Calculated properties

formula	symmetry	case	functional	result
O1 Ti1	P-62m, #189	-	PBEsol	N(E) within ~0.2 eV of E$_{F}$ 0.152 states/eV per atom; isotropically averaged Drude plasma energy 2.051 eV; ab-plane unscreened plasma frequency 2.008 eV; c-axis Drude plasma frequency 2.134 eV; bulk resistivity × MFP, directional mean 47.09 10⁻¹⁶ Ω m²; in-plane ρ$_{0}$ × λ (⊥ c) 46.00 10⁻¹⁶ Ω m²
Ag1 Cu2 Pd3	P-3m1, #164	-	PBEsol	N(E) within ~0.2 eV of E$_{F}$ 0.485 states/eV per atom; isotropic shear modulus μ (Hill approximation) 61.16 GPa; E$_{Hill}$ 164.4 GPa; single-crystal elastic constant C11 277.8 GPa; single-crystal elastic constant C12 129.2 GPa; single-crystal elastic constant C13 120.0 GPa
Au1 Zr3	P4/mmm, #123	lattice fixed to that of Nb$_{3}$Au	MS2	N(E) within ~0.2 eV of E$_{F}$ 1.165 states/eV per atom; Fermi-surface average of v$_{F}$ 3.498 10⁵ m/s
La1 P2 Ru2	I4/mmm, #139	-	BEEF-vdW	N(E) within ~0.2 eV of E$_{F}$ 0.564 states/eV per atom
C1 Co1 N2	P6$_{3}$/mmc, #194	biaxially strained by -3% in the (0001) plane	optB86b-vdW	N(E) within ~0.2 eV of E$_{F}$ 0.357 states/eV per atom; E$_{strain}$ 12.64 meV/atom; ⟨σ$_{∥}$⟩ (tension positive) -7.682 GPa
Al2 Si1 Zr1	I-4m2, #119	-	TPSS	N(E) within ~0.2 eV of E$_{F}$ 0.232 states/eV per atom; Fermi-surface average of v$_{F}$ 4.088 10⁵ m/s
V4Cr	R-3m	+0.75% shear strain between [11-20] and [0001]	LDA	N(E) within ~0.2 eV of E$_{F}$ 1.394 states/eV per atom
In1 Sn1 Ti6	Pm-3, #200	-	N12	N(E) within ~0.2 eV of E$_{F}$ 1.529 states/eV per atom